{"formula": "SrBiFeTiO6", "sg": "Pc, #7", "case": "transition: Néel", "xc": "r2SCAN+U fit to orders", "mean-field T_N from exchange constants fitted to magnetic orderings [K]": 600, "Curie-Weiss temperature from energy mapping [K]": -661, "magnon bandwidth W from a fit to the energies of magnetic configurations [meV]": 61, "spin-wave velocity v_sw from exchange constants fitted to different magnetic orders [km/s]": 25.7}
{"formula": "Ni3Cu2Ga", "sg": "P4/mmm", "xc": "r2SCAN", "magnetic moment per atom [μB per atom]": 0.0}
{"formula": "double perovskite LiLa2RuO6", "xc": "r2SCAN+rVV10", "ΔE_f [eV atom⁻¹]": -2.8}
{"formula": "hexagonal tripotassium antimonide(10-10) surface", "xc": "r2SCAN", "E_surf [J m-2]": 0.2}
{"formula": "ternary skutterudite Ge3Ir2S3", "sg": "R-3", "xc": "HSE06", "calculated band gap E_g [eV]": 1.6}
{"formula": "CaMgS2", "sg": "R-3m, #166", "xc": "r2SCAN", "mass density [g/cm^3]": 2.63, "energy above the lowest-energy combination of other phases [meV atom⁻¹]": 28, "E_coh per atom [eV atom⁻¹]": 4.47}
{"formula": "LiPtBi", "sg": "F-43m, #216", "xc": "MS2", "mass density [g/cm^3]": 10.98, "electronic density of states at the Fermi level N(E_F) [per eV per atom]": 0.47}
{"formula": "Na3OBr", "sg": "Pm-3m", "xc": "AFQMC on the volume (with the RPA's size correction)", "AFQMC bulk modulus [GPa]": 30.5, "equilibrium volume V_0 from auxiliary-field QMC [Å³/atom]": 18.80, "relative change in cell volume on going from DFT to auxiliary-field QMC [%]": 0.8, "experiment": "bulk modulus 58.6 GPa (cubic)"}
{"formula": "LaPd2GeSb(100) surface", "sg": "P4/nmm, #129", "xc": "r2SCAN", "work function φ [eV]": 4.1}
{"formula": "rubidium metaarsenite (RbAsO2)", "sg": "Pbcm, #57", "xc": "HSE06", "calculated direct band gap [eV]": 5.14}
{"formula": "CaSiAs2", "sg": "I-42d, #122", "xc": "diffusion Monte Carlo on cohesion (with LDA's fixed nodes)", "DMC cohesive energy [eV atom⁻¹]": 3.75}
{"formula": "CeB2C", "sg": "R-3m", "xc": "r2SCAN", "bulk modulus B_0 [GPa]": 156}